We ran r2SCAN+rVV10 on a (100) slab of rocksalt PbSe and found that its surface energy σ is 0.38 J m⁻².
When Th2CuB10 [Pbam, orthorhombic] is calculated with r2SCAN, the crystal density is 7.89 g cm⁻³, the decomposition energy (negative if stable) is -9 meV atom⁻¹, the E_coh per atom is 6.50 eV atom⁻¹ and the total DOS at the Fermi energy is 0.19 per eV per atom.
We ran r2SCAN on Fe3CoB4 [Pm, monoclinic] and found that its K_0 is 237 GPa.
When Pb4SeS3 [R-3m] is calculated with r2SCAN, the shear modulus is 31 GPa and the Young's modulus (Y) is 79 GPa.
We ran r2SCAN on TiV2C2 [R-3m, rhombohedral] and found that its total magnetic moment per atom is 0.00 μB/atom.
When YIn(PO4)2 [I-4m2, tetragonal] is calculated with AFQMC on the volume (with the RPA's size correction), the B_0 (AFQMC) is 155 GPa, the AFQMC equilibrium volume is 11.40 Å³/atom and the relative change in cell volume on going from DFT to auxiliary-field QMC is -1.0 %.
We ran derived from AFQMC on cohesion (with the RPA's size correction) on ZnBeO2 [I-42d, tetragonal] and found that its correlation part of the cohesive energy is 1.51 eV atom⁻¹.
We ran r2SCAN on the (110) surface of SrAg2Ge2 [I4/mmm] and found that its surface energy σ is 0.91 J m⁻².